First-principles data

CdCl2, isolated sheet, two monolayers stacked with a 180° twist, chlorine above chlorine by PBE+D3(BJ) → lattice constant a 3.841 Å, average nearest-neighbour interatomic distance 2.657 Å, distance between the outermost atomic planes 9.475 Å, centre-to-centre interlayer spacing 6.547 Å
ordered ZnSe0.5S0.5 (P-4m2) by DFT-PBE → lattice constant a 3.954 Å, cell length c 5.589 Å, ρ 4.595 g/cm³, average nearest-neighbour interatomic distance 2.400 Å, mean separation ⟨d⟩ between selenium and its 4 closest neighbors 2.464 Å
Ru2TaTi (P4/mmm) by DFT-PBEsol → lattice constant a 3.064 Å, cell length c 6.300 Å, ρ 12.10 g/cm³, average nearest-neighbour interatomic distance 2.660 Å, mean separation ⟨d⟩ between tantalum and its 14 closest neighbors 2.878 Å
ordered Zn0.5Cd0.5O (P4/mmm) by DFT-PBEsol → lattice constant a 3.205 Å, cell length c 4.518 Å, ρ 7.505 g/cm³, average nearest-neighbour interatomic distance 2.259 Å, mean separation ⟨d⟩ between zinc and its 6 closest neighbors 2.264 Å
TaS2, isolated sheet, untwisted bilayer, S over a subsurface S site of the other layer by r²SCAN+D3(BJ) → lattice constant a 3.368 Å, average nearest-neighbour interatomic distance 2.466 Å, distance between the outermost atomic planes 8.970 Å, centre-to-centre interlayer spacing 5.933 Å
GeBi2SeTe3, isolated sheet, 180°-twisted bilayer with Se directly above non-interfacial Te by rVV10 → lattice constant a 4.327 Å, average nearest-neighbour interatomic distance 3.018 Å, distance between the outermost atomic planes 25.60 Å, centre-to-centre interlayer spacing 14.24 Å
ordered W0.5Mo0.5Co3 (P-6m2) by DFT-PBE → lattice constant a 5.103 Å, cell length c 4.087 Å, ρ 11.41 g/cm³, average nearest-neighbour interatomic distance 2.496 Å, mean separation ⟨d⟩ between cobalt and its 12 closest neighbors 2.531 Å
Ge4SSeTe2 (Pm) by rev-vdW-DF2 → lattice constant a 4.540 Å, unit-cell edge length b 3.996 Å, cell length c 11.20 Å, ρ 5.368 g/cm³, average nearest-neighbour interatomic distance 2.628 Å, lattice angle β of the conventional cell 90.54 °
SiTe2, isolated sheet, bilayer, 180° twist, Te on top of Si by PBE+D3(BJ) → lattice constant a 3.749 Å, average nearest-neighbour interatomic distance 2.708 Å, distance between the outermost atomic planes 9.795 Å, centre-to-centre interlayer spacing 6.540 Å
BiSbS3, isolated sheet, two monolayers in the same orientation, sulfur above bismuth by PBE+D3(BJ) → lattice constant a 3.937 Å, average nearest-neighbour interatomic distance 2.733 Å, distance between the outermost atomic planes 15.92 Å, centre-to-centre interlayer spacing 9.358 Å
ZrSSe (I2_12_12_1) by DFT-PBE → lattice constant a 6.159 Å, unit-cell edge length b 6.319 Å, cell length c 10.81 Å, ρ 3.194 g/cm³, average nearest-neighbour interatomic distance 2.461 Å, mean separation ⟨d⟩ between zirconium and its 4 closest neighbors 2.483 Å
ordered InSb0.75P0.25 (P-43m) by DFT-r2SCAN → lattice constant a 6.392 Å, ρ 5.439 g/cm³, average nearest-neighbour interatomic distance 2.698 Å, mean separation ⟨d⟩ between indium and its 4 closest neighbors 2.770 Å
BiSbSTe2, isolated sheet, bilayer, 180° twist, Te on top of S by PBE+D3(BJ) → lattice constant a 4.167 Å, average nearest-neighbour interatomic distance 2.958 Å, distance between the outermost atomic planes 16.84 Å, centre-to-centre interlayer spacing 9.884 Å
NbS2, sheet, two layers, parallel, S over Nb by rVV10 → lattice constant a 3.412 Å, average nearest-neighbour interatomic distance 2.504 Å, distance between the outermost atomic planes 9.183 Å, centre-to-centre interlayer spacing 6.087 Å
HgGeSe2, isolated sheet, bilayer, 180° twist, Se on top of Hg by rev-vdW-DF2 → lattice constant a 4.122 Å, average nearest-neighbour interatomic distance 2.624 Å, distance between the outermost atomic planes 12.74 Å, centre-to-centre interlayer spacing 7.864 Å
Pb (Fm-3m) by DFT-PBE → lattice constant a 5.051 Å, ρ 10.68 g/cm³, average nearest-neighbour interatomic distance 3.571 Å, mean separation ⟨d⟩ between lead and its 12 closest neighbors 3.571 Å [measured: a = 4.95 Å (polycrystal, 298 K, X-ray powder diffraction), density = 11.3 g/cm³ (fc cubic, 293 K)]